First-principles data

1. ScZr9In2 (space group P4/mmm), Pb substituting for In, 1 in 4: HSE06 hybrid DFT near-Fermi-level density of states (DOS, window half-width ≈ 0.4 eV) 0.847 states/eV per atom